Computed values

Crystal  Method  Remark  d_min(adatom–W) at the lowest-energy adsorption site [Å]  Adatom height at the lowest-energy site, relative to the outermost atom of the clean surface [Å]  q_Bader at the most stable adsorption site [e]  Magnitude of the Hirshfeld atomic spin population N↑ − N↓ of the adatom at the minimum-energy site [Bohr magnetons]
single Al atom adsorbed on W(100)  r2SCAN+rVV10  the slab's magnetism may be an artefact  2.65  1.35  0.80  0.00